Calculated properties

crystal  space group  system  functional  mean atomic volume [A^3/atom]
Fe6Co2PtNi3  Pm  (001)-plane biaxial strain: +1.2%  EAM (force field)  11